Calculated properties

Compound & Functional & Remark & Log10 of the doping limit per cm³ \\
\hline
900 °C-grown Ge with 10^19.7/cm³ Ga doping & HSE (25% exact exchange in Si, 33% in Ge) defect energies with mass action & in holes, at the solubility limit & 20.72 \\